Simulation summary

MACE-MPA-0 (machine-learned potential) gives orthorhombic Ba3Ca4O7 (space group Immm) a min. optical phonon freq. at Γ (imag. as negative) of -123.9 cm-1.

HSE06 gives tetragonal AgAl4Cu (space group P4/mcc) a mean density of states in a window of roughly ±0.4 eV centred on EF of 0.274 states/eV per atom.

PBEsol predicts that tetragonal CaNa2Se4Si (space group I-42m) (remark: doubtful) has a CBM effective mass of 0.47 mₑ.

SevenNet-0 (machine-learned potential) gives tetragonal Pd2Ta3 (space group I4/mmm) a B0 of 209 GPa.

PBEsol predicts that tetragonal AgK2O4Sb (space group I-4) (on the lattice of K2NaSbO4) (remark: without LO-TO splitting) has a highest Γ-point phonon frequency of 671 cm-1.

PBEsol+DMFT gives Sc2TiMgN (space group P4/mmm) a computed band-gap energy of 0.00 eV.

PET-OMAD-S (machine-learned potential) gives hexagonal AsAuCa (space group P-6m2) a Voigt–Reuss–Hill shear modulus of 28.43 GPa, an E_Hill of 74.57 GPa, a relative energy vs. the P63mc polymorph of 43.44 meV/atom, a Poisson's ratio from the Hill-averaged bulk and shear moduli of 0.312, a polycrystalline longitudinal sound velocity of 3.650 km s⁻¹ and a shear sound speed (polycrystalline) of 1.909 km s⁻¹.

r2SCAN gives tetragonal BrCs4IO (space group I4mm) a CBM effective mass of 0.40 mₑ.

HSE06 predicts that orthorhombic yttrium(III) telluride (space group Fddd) has a computed minimum direct band gap of 1.274 eV.

MACE-MPA-0 (machine-learned potential) predicts that WNi2Al (space group P4/mmm) has a B0 of 232 GPa.

GAM predicts that monoclinic As4Ba2Mg2Sr (space group C2/m) has a formation energy per atom of -0.55 eV/atom.

AM05 gives rocksalt tantalum carbide (space group Fm-3m) (-1% biaxial strain in the (110) plane) a mean density of states in a window of roughly ±0.2 eV centred on EF of 0.300 states/eV per atom, a mean Fermi velocity ⟨vF⟩ of 9.765 10⁵ m/s, an energy difference ΔE with respect to the unstrained lattice of 4.658 meV/atom and a mean biaxial stress (tension positive) of -7.219 GPa.

r2SCAN predicts that Cd2Zn3Se5 (space group I-4m2) has a min. optical phonon freq. at Γ (imag. as negative) of 37.66 cm-1, a relative permittivity εr (electronic contribution, averaged over directions) of 6.514 and an isotropically averaged refractive index n(λ → ∞) of 2.552.

MACE-MPA-0 (machine-learned potential) predicts that tetragonal Ge2Sn (space group P4/nmm) has a formation energy per atom of 0.23 eV/atom.

r2SCANh gives YScN2 (space group Pmmn) (+0.75% biaxial strain in the (001) plane) a computed band-gap energy of 1.01 eV.

HSE06 predicts that cubic CTi3Zn (space group Pm-3m) has a formation energy per atom of -0.58 eV/atom.